First-principles data

[MS1] tetragonal ordered Sn0.1Si0.9 in #82: energy of formation = 0.06 eV/atom
[PET-OMat-S (machine-learned potential)] BAl2PAs2 in Immm: energy of formation = 0.24 eV/atom
[r²SCAN] hexagonal Al3AuCu2Zr3 in #189: energy of formation = -0.54 eV/atom
[GGA-PBEsol] tetragonal Sr2Ge3Al5 in #115: energy of formation = -0.25 eV/atom
[rSCAN] cubic GaPtRhMn in #216 (remark: doubtful: it includes the strain energy of another functional's geometry): energy of formation = -0.71 eV/atom
[HSE] monoclinic Be2Na2AsP in #12: energy of formation = -0.51 eV/atom
[SG4] hexagonal GaIrNb in #189: energy of formation = -0.61 eV/atom
[r²SCAN] Sr2ZrAlO6 in Fm-3m: energy of formation = -3.21 eV/atom